First-principles data

With ωB97M-V/SMD//B3LYP-D4 with no outer waters, we obtain for the ligand exchange reaction [Hf(C5H7O2)(OH)(H2O)4]²⁺ + C5H8O2 → [Hf(C5H7O2)2(H2O)4]²⁺ + H2O in water (ligand, in any protonation state: acetylacetonate) (remark: not checked against measurements, and ωB97M-V/SMD's mean absolute error on binding constants is 9.3 log units) a log K value for the reaction at 25 °C of 5.5 and a standard reaction Gibbs energy at 25 °C of -31.6 kJ/mol.
With r²SCAN on r²SCAN+rVV10 geometries, we obtain for a C atom (in C5HF6O2; bonded to O and 2 C) of reacted hexafluoroacetylacetone (enol) (split into C5HF6O2 (on Hf and O) and H (on O)) on bare monoclinic-phase HfO2 (001) substrate (coverage 0.95 per nm²) (remark: the surface is metastable, as it has a lower form; other products may be lower) a ground-state QTAIM charge of C of 0.54 e, a final-state partial charge on C from Bader analysis, including the charge of the core hole of -0.49 e and a Bader electron gain ΔN of the adsorbate in response to core ionization (overestimates the transferred charge) of 0.23.
Calculations on the etch step (*O)3SiF + HCl(g) → (*O)2SiClF + *OH (HCl breaking the Si-O back bond) on α-quartz SiO2(10-10) with 7.6 × 10¹⁴ vicinal silanols cm⁻² (1.31 nm² cell) with r²SCAN+rVV10 yield a Si-Cl distance at the transition state (a bond that the reaction forms) of 2.64 Å, a O-H distance at the transition state (a bond that the reaction forms) of 1.02 Å, a chlorine–hydrogen separation in the transition state for the bond that breaks of 1.96 angstrom and a silicon–oxygen separation in the transition state for the bond that breaks of 1.81 angstrom.
Calculations on C–O bond scission in cyclo[CH(O)CHCHCHCH]* to give C5H5* and O* on Cu(111) with harmonic transition-state theory on optB88-vdW//rev-vdW-DF2 (remark: the same calculation in rev-vdW-DF2 missed its lab check on barriers) yield a lg(k_fwd/s⁻¹) at 200 °C of 9.8, a lg(k_fwd/s⁻¹) at 300 °C of 10.5, a lg(k_fwd/s⁻¹) at 400 °C of 11.0 and a log10 of the reverse rate constant in s⁻¹ at 300 °C, per site at unit coverages of 4.2.
Calculations on a Cu interstitial in Pd2Si (P-62m, #189) with PBEsol on r²SCAN geometries (remark: not checked against measurements) yield a heat of solution of Cu from bulk copper of 0.45 eV.
With r²SCAN ΔSCF, we obtain for an O atom (neighbours In at 2.15 Å (which has 5 O), In at 2.21 Å (5 O), In at 2.22 Å (5 O), In at 2.38 Å (6 O); 2.33 Å from the defect) at an O vacancy (charge 0; the missing O was bonded to 2 In and 1 Ga; nearest metals Ga at 1.6 Å, In at 2.0 Å, In at 2.6 Å, In at 3.1 Å and In at 3.4 Å) in amorphous oxide of In and Ga in the atomic ratio 2:1 (remark: not checked against measurements; a learned potential made the glass) a ΔEB(O 1s) with respect to the pristine-film O average of 0.23 eV.
Calculations on RhCl3 adsorbed on Rh(111) precovered with 7.9 NH per nm² (1.01 nm² cell) with optB88-vdW//rev-vdW-DF2 (remark: the same calculation in rev-vdW-DF2 missed its lab check on clean surfaces) yield a binding energy to the surface (negative if bound) of -3.85 eV.
With binary-encounter-Bethe (BEB) theory on Hartree-Fock orbitals with an ωB97M-V threshold, we obtain for gaseous GeClBr (name: bromochlorogermylene) (remark: this method missed its lab check) a maximum total electron-impact ionization cross section of 10.5 Å².